First-principles data

Calculations on a surface Cu atom (bonded to 9 Cu, and to Si of the adsorbate; level with the adsorbate-free surface's top heavy atom) beside the adsorbed product of the step SiH4 → SiH3* + H* on bare Cu(111) slab (adsorbed at an areal density of 1.14/nm²) with r2SCAN on r2SCAN+rVV10 geometries (remark: the product may have lower forms) yield a Bader atomic charge q(Cu) in the electronic ground state of -0.06 e and a Bader charge of Cu with the core hole (hole charge included) of 0.45 e.